[ensemble Monte Carlo (on r2SCAN's valleys corrected by HSE06)] MgGa2SiN4 (space group I-42m): v_drift (electrons, F = 300 kV/cm) = 2.54 10⁷ cm/s